DFT results

formula; symmetry; case; theory; remark; result
AlInCr4C2; P-6m2; -; MACE-MPA-0 (machine-learned potential); -; "polycrystalline shear modulus in the Voigt-Reuss-Hill approximation 88.84 GPa; VRH-averaged elastic modulus E 224.4 GPa; elastic stiffness coefficient c11 273.8 GPa; elastic stiffness coefficient c12 95.71 GPa; elastic stiffness coefficient c13 96.50 GPa; elastic stiffness coefficient c33 296.4 GPa"
Ga3Cu4Ca2Si; P-4m2; -; PBEsol+D3; -; electronic density of states near the Fermi level (within about 0.4 eV) 0.406 states/eV per atom
AlNaSe2; C2/m; neutral vacant selenium site (3-fold site), 32-atom supercell; TASK; -; "calculated largest energy gap near the Fermi level 3.498 eV; calculated energy of the lowest unoccupied state relative to the highest occupied state 3.498 eV"
Pt3TaCa2Si4; P-4m2; neutral vacant silicon site (site 2 of 3), vs. pure elements, 40 atoms/cell; DFT (LDA); doubtful: it includes the strain energy of another functional's geometry; energy of formation 1.99 eV
Mo9Nb2Ta; Immm; -; DFT-PBEsol; -; K0 260 GPa
AlB3PSb3; Pm; -; DFT-PBEsol; -; electronic density of states near the Fermi level (within about 0.4 eV) 0.193 states/eV per atom
Sc3S4; P-1; selenium at the sulfur position (4-fold site), 1 out of 16; DFT (LDA); doubtful: it includes the strain energy of another functional's geometry; ΔE_sub 0.70 eV
Fe4ZrHf; F-43m; neutral vacant hafnium site, vs. pure elements, 24 atoms/cell; DFT-PBEsol; -; energy of formation 3.30 eV
Ca4Bi4O8IBr3; Cm; -; DFT (r2SCAN); doubtful: it includes the strain energy of another functional's geometry; mixing enthalpy with respect to Cmcm CaBiO2I and Cmcm CaBiO2Br 3.191 meV per atom
elpasolite CuNaRb2F6; -; cadmium at the copper position, 1 out of 4; optB86b-vdW; doubtful: it includes the strain energy of another functional's geometry; ΔE_sub 0.00 eV
B3P2As; P3m1; (11-20) surface, 8.1 Å film; DFT-PBEsol; -; E_vac − E_CBM 5.08 eV
V6TeSe; Pm-3; -; WC; -; "electronic density of states near the Fermi level (within about 0.4 eV) 0.656 states/eV per atom; polycrystalline shear modulus in the Voigt-Reuss-Hill approximation 103.8 GPa; VRH-averaged elastic modulus E 262.7 GPa; maximum phonon frequency at Γ (simulation cell) 297.1 cm⁻¹; νH 0.265; polycrystalline longitudinal sound velocity 6.499 km s⁻¹"
ZnTiZr4; Cmmm; (100) surface, 10.8-Å-thick slab; hybrid DFT (HSE06); -; calculated bandgap 0.00 eV
Au4Al; I4/m; (100) surface, 10.8 Å film; hybrid DFT (HSE06); -; electronic density of states near the Fermi level (within about 0.2 eV) 0.249 states/eV per atom
In4PSb3; R3m; neutral antimony self-interstitial, 32-atom supercell; DFT-PBEsol; doubtful: a label or description may not fit the structure that was computed; electronic density of states near the Fermi level (within about 0.4 eV) 0.128 states/eV per atom
InRu4Sc2Hf; C2/m; -; DFT (r2SCAN); -; calculated bandgap 0.00 eV
Zn2TlCsSb2; P-3m1; (11-20) surface, 4.5-Å-thick slab; hybrid DFT (HSE06); -; calculated bandgap 1.51 eV
Cd3SSeTe; Imm2; (100) surface, 4.4-Å-thick slab; WC; -; VBM depth below vacuum 5.41 eV
Ni3Rh2; R-3m; -; DFT-PBEsol; -; K0 240 GPa
Fe4MnGe3; Im-3m; -; DFT (r2SCAN); doubtful; ΔHf 0.16 eV/atom
Bi2Ag2O2SSe; P4mm; tellurium at the selenium position, 1 out of 4; BEEF-vdW; -; "calculated largest energy gap near the Fermi level 0.530 eV; calculated energy of the lowest unoccupied state relative to the highest occupied state 0.530 eV"
SnGe3S2Se2; R3m; (11-20) surface, 3.9-Å-thick slab; hybrid DFT (HSE06); -; calculated bandgap 1.66 eV
Au6CuIn2; P42/mnm; -; DFT-PBEsol; -; calculated bandgap 0.00 eV
Mg3Se2Te; Cc; antimony at the tellurium position, 1 out of 8; DFT (r2SCAN); -; ΔE_sub 2.52 eV